DFT results

Calculations on an In atom (bonded to 5 O; 3.17 Å from the defect) at an O vacancy (charge 0; the missing O was bonded to 2 In, 1 Ga and 1 Zn; nearest metals In at 2.0 Å, In at 2.1 Å, Ga at 2.4 Å, Zn at 2.4 Å and In at 3.2 Å) in amorphous InGaZnO4 (a-InGaZnO4) with LAK on r²SCAN geometries (remark: such values missed their lab check, which had only other elements; a learned potential made the glass) yield a ¹¹⁵In NQCC (C_Q) of -215 MHz.

With r²SCAN+rVV10, we obtain for H2O on fully dehydroxylated α-quartz SiO2(0001), closed by siloxane bridges (coverage 0.70 per nm², intact) a deformation energy of the surface of 0.01 eV, a distortion energy of the adsorbate, E_dist,ads of 0.00 eV, an interaction energy (E_int) of the distorted fragments, adsorbate and surface of -0.21 eV, a nonlocal dispersion contribution to the adsorption energy of -0.07 eV, a ΔZPE_ads of 0.04 eV and a maximum adsorbate vibrational wavenumber (harmonic approximation) of 3894 cm⁻¹.

With harmonic transition-state theory on optB88-vdW//rev-vdW-DF2, we obtain for the reaction Ru(CH2C(CH)CH2)(CO)3* → Ru(CO)3* + CH2C(CH)CH2* on Ru(0001) (remark: the same calculation in rev-vdW-DF2 missed its lab check on barriers; only an estimate, as no saddle converged) a base-10 logarithm of the per-site reverse rate constant in s⁻¹ at 300 °C and unit coverages of 9.1.